DFT results

[r2SCAN+rVV10] initially bare InP(110), after adsorbing 1.4 F per nm², 1.47 nm² cell (remark: from a provisional projection): arithmetic mean of the F-P ICOHP over added F atoms bonded to 1 P = -7.82 eV, mean BO(F–P) by ICOBI, added F bonded to 1 P = 0.70